Simulation summary

compound & symmetry & system & method & remark & result \\
\hline
AlB$_5$N$_6$ & P-62m, hexagonal & - & rVV10 & doubtful: the cell and its end members may not have kept one structure & BN–AlN mixing energy (P-6m2 endmembers as reference) 155.1 meV atom⁻¹ \\
CaCdI4 & C2/m & Br substituting for I (next to 1 Ca and 2 Cd), 1 in 24 & r2SCAN+D3(BJ) & - & substitution energy E$_{sub}$ -0.42 eV \\